| Formula | Symmetry | System | Method | Theoretical E_g [eV] | measured |
|---|---|---|---|---|---|
| hexagonal NaTaO2 | P-6m2 | - | HSE06 hybrid DFT | 2.14 | - |
| K3P7S19 | P1 | - | DD-r2SCANH | 3.33 | - |
| cubic Ba2RuH6 | Fm-3m | - | HSE06 hybrid DFT | 3.21 | - |
| orthorhombic SnP2S | Pmn2_1 | - | HSE06 hybrid DFT | 0.27 | - |
| rhombohedral Zr2CO2 | R-3m | - | r2SCAN+rVV10 | 1.17 | - |
| orthorhombic RbBeP | Pnma | - | HSE06 hybrid DFT | 2.78 | - |
| CaThTe2 | R3m | - | HSEsol | 0.11 | - |
| Cu2GaS2Br | I-4m2 | - | HSE06 hybrid DFT | 1.67 | - |
| yellow TlI | - | start: r²SCAN | GW (G₀W₀@r2SCAN) | 3.24 | band gap = 2.8 eV |
| tetragonal Cs4KF5 | I4/m | - | HSE06 hybrid DFT | 7.32 | - |
| orthorhombic Cs2Te2 | Pbam | - | HSE06 hybrid DFT | 1.83 | - |
| cubic MgPtSn | F-43m | - | r2SCAN meta-GGA | 0.00 | - |